DFT results

Zr-Ta-Ru compound ZrTaRu, film, in (110) orientation,, thickness ≈ 11 Å, Fe substituted for the outermost Ru by HSE06 hybrid DFT => work function φ 4.0 eV
tetragonal yttrium dicarbide(001) surface, 9.2 Å thick by HSE06 hybrid DFT (remark: doubtful: it includes the strain energy of another functional's geometry) => specific surface energy 1.1 J/m²
In2AlSb3 (indium aluminum antimonide) in Imm2, orthorhombic, (010) slab, 13.6 Å thick by PET-MAD-S 1.6 (machine-learned potential) => specific surface energy 0.5 J/m²
V-Mn compound V3Mn in Fm-3m, cubic, (110) slab, 6.1 Å thick by MACE-MPA-0 (machine-learned potential) => specific surface energy 2.6 J/m²
Al3B3P4As2 in P3m1, neutral B vacancy (next to 4 P), 48-atom cell by r²SCAN+D3(BJ) => largest on-site spin moment 0.084 μ_B
BaZrO3 in I4/mcm, C substituting for O (6-fold site), 4.17% C by HSE06 hybrid DFT => calculated maximum bandgap in the neighbourhood of the Fermi energy 2.220 eV, calculated highest occupied to lowest unoccupied eigenvalue gap 2.220 eV, cell spin magnetic moment 2 μ_B, largest on-site spin moment 0.710 μ_B [experiment: undoped BaZrO3 (cubic perovskite, Pm-3m): band gap 5.3 eV]
Ag2SbTe2Se in Cm, neutral Se vacancy, 36-atom cell, from the pure elements by PET-MAD-S 1.6 (machine-learned potential) => energy of formation 0.5 eV
BaHf4S8 in R-3m by r2SCAN meta-GGA => cell parameter a 7.233 Å, unit-cell edge length c 22.82 Å
CuAsSe in Pnma, Ge substituting for As, 1 in 8 by BLYP => density of states within about 0.4 eV of the Fermi energy 0.191 states/eV per atom
Y-Zn-Al compound Y4Zn3Al in Pmmm, orthorhombic, zirconium at the yttrium position (next to 2 Al and 6 Zn), 1 in every 16 substituted by optB88-vdW (remark: doubtful: it includes the strain energy of another functional's geometry) => substitution energy E_sub 0.5 eV
Ni8N (nickel nitride) in Fm-3m, cubic, (111) slab, 12.3 Å thick by DFT (PBEsol) => total magnetic moment per atom 0.3 μB/atom
LaYGe3 (lanthanum yttrium germanide) in C2/c, monoclinic, strontium at the yttrium position, 1 in every 6 substituted by r2SCAN meta-GGA => cell parameter a 4.406 Å, lattice constant b 27.00 Å, unit-cell edge length c 4.030 Å, average bond length at the dopant site (7 nearest neighbors) 3.102 Å, volume change per atom 1.555 %
La-Y-Zn-Ga compound LaY3Zn3Ga in R3m, rhombohedral by r2SCAN meta-GGA => volume per atom 24 Å^3/atom
Cu2ZnI4 in P-42m, Ga substituting for Zn, 1 in 4 by DFT-LDA => cell spin magnetic moment 0.924 μ_B, largest on-site spin moment 0.158 μ_B
W2VReS8 in Pmm2, As substituting for S (site 4 of 4), 1 in 16 by rev-vdW-DF2 (remark: doubtful: it includes the strain energy of another functional's geometry) => substitution energy E_sub 2.0 eV
Na7Ag5Sb4O16 in P2, monoclinic by r2SCAN meta-GGA => orientationally averaged effective hole mass (harmonic average) 1.870 m_0